Calculated properties

According to rev-vdW-DF2, an ordered monolayer of the phosphonic acid C10H6F17O3P (R-PO(OH)2 → RPO3H* + ½ H2, R = 1H,1H,2H,2H-perfluorodecyl) on pristine Ta(110) (3.26 molecules per square nanometre, with 1 in the computational cell) has a number of gauche bonds in the tails of 0 per cell, a mean number of bonds to the surface of 3 per molecule and a mean bond length from the molecule's O to the surface's Ta of 2.23 Å.

At the rev-vdW-DF2 level, an ordered monolayer of the sulfonic acid C12H26O3S (R-SO3H → RSO3* + ½ H2, R = dodecyl) on bare TiN(100) (3.74 molecules per nm², 1 per cell) shows a number of gauche bonds in the tails of 0 per cell, a mean number of bonds to the surface of 2 per molecule and a mean bond length from the molecule's O to the surface's Ti of 2.08 Å.

According to rev-vdW-DF2, an ordered monolayer of the amine C10H6F17N (R-NH2 → RNH2*, R = 1H,1H,2H,2H-perfluorodecyl) on clean α-Al2O3(0001) surface (2.04 molecules per square nanometre, with 2 in the computational cell) has a number of gauche bonds in the tails of 0 per cell, a mean number of bonds to the surface of 1 per molecule and a mean bond length from the molecule's N to the surface's Al of 1.98 Å.

At the rev-vdW-DF2 level, an ordered monolayer of the sulfonic acid C4H10O3S (R-SO3H → RSO3* + H*, R = butyl, H* on a surface anion) on clean Cu2O(111) surface (3.23 molecules per square nanometre, with 1 in the computational cell) (remark: a non-stoichiometric surface may be more stable; includes a rearrangement of the surface) shows a number of gauche bonds in the tails of 0 per cell, a mean number of bonds to the surface of 1 per molecule and a bond length from the molecule's O to the surface's Cu of 1.86 Å.